According to AM05, CrMoN2 (space group P6_3/mmc) (remark: doubtful) has a ΔH_f of -0.8 eV atom⁻¹.
At the MACE-MPA-0 (machine-learned potential) level, BrClLi6O2 (space group P4/mmm) shows an average volume per atom of 12 Å³ per atom.
According to SevenNet-l3i5 (machine-learned potential), AuCdCuLa (space group F-43m) (P = 4 GPa) has an average volume per atom of 21 Å³ per atom.
According to r²SCAN, Cd3Mg3O8Zn2 (space group Pmm2) ((001) biaxial strain, ε = +1.5%) has a maximum first-shell bond length around magnesium of 2.350 Å and an out-of-plane strain normal to (001) of -1.133 %.